Computed values

Compound & Symmetry & System & Theory & Result \\
\hline
BaPt50 & I4/m & - & r2SCAN & density ρ 20.60 g cm⁻³; energy relative to the most stable decomposition products 93 meV/atom; crystal binding energy relative to isolated atoms 5.58 eV/atom; electronic DOS g(E$_{F}$) 1.60 per eV per atom \\
ordered ZnIBr$_{0.5}$Cl$_{0.5}$ & Cmc2$_{1}$ & Cr atom occupying a Zn lattice site (Cr$_\text{Zn}$) & the study of a defect in HSE06 (with r²SCAN+rVV10's lattice and size correction) & HSE06 defect acceptor level above the VBM 2.33 eV; min(E$_{T}$ − E$_{V}$, E$_{C}$ − E$_{T}$) for the deepest defect level in HSE06 0.79 eV \\